Computed values

Crystal, Case, Functional, Remark, ⟨d(N–Ge)⟩ over 4 Ge neighbors of the defect N [angstrom]
Ge, "nitrogen at a substitutional site (NGe), defect charge 0, -43m point symmetry, lattice constant taken from experiment", PBEsol, the cell may be too small; may depend on the cell's size and k-points, 2.125